Computed values

We ran r2SCAN meta-GGA on an O atom (bonded to 2 In and 2 Ga; 3.96 Å from the defect) at interstitial H (charge +1; as a hydroxyl; nearest metals Ga at 2.4 Å, In at 2.5 Å, In at 2.7 Å, In at 2.9 Å and In at 3.0 Å) in amorphous-phase InGaZnO4 (remark: not checked against measurements; a learned potential made the glass; without the cell's charged background, about 0.2 eV higher per unit of positive charge; with the core hole its sign may differ) and found that its initial-state O 1s core-level shift (CLS) from the mean O binding energy in the defect-free film is 0.18 eV and its ΔEB(O 1s, initial state) with respect to the same site in the defect-free cell is 0.03 eV.